{"formula": "Si(001)-(2×1) surface terminated with hydrogen except at the reaction site", "case": "band of the bend of GeH bonded to Cl and two Si (the lower in wavenumber of 2 such; one mode per cell) at the reacting site before the step Cl* + H* → HCl(g) (with one atom from each of two neighbouring top atoms that aren't dimerised (GeH-Cl and GeH-H); each site atom also has an outer H), cell covering 2.4 square nanometres", "xc": "r²SCAN+rVV10", "remark": "not checked against measurements; this method's intensities are noisy on Si and Ge, and weak ones by twofold or more", "infrared intensity (per cell, field normal to the surface) [km/mol]": 0.0}
{"formula": "hydroxylated α-cristobalite SiO2(101) (single silanols, 4.9 OH/nm²)", "case": "band of the umbrella of CH3 bonded to Si (mixed with the rock of CH3 bonded to N; 2 modes per cell) at the reacting site after the step O-H* + SiMe2(NMe2)2 → O-SiMe2(NMe2)* + HNMe2, cell covering 1.6 square nanometres", "xc": "PBEsol", "remark": "not checked against measurements; the product may have lower forms", "infrared intensity (per cell, field normal to the surface) [km/mol]": 29}